Within DFT-HSE06, AgBiSBr2 [Cmcm] is found to have a calculated lowest direct bandgap of 1.39 eV.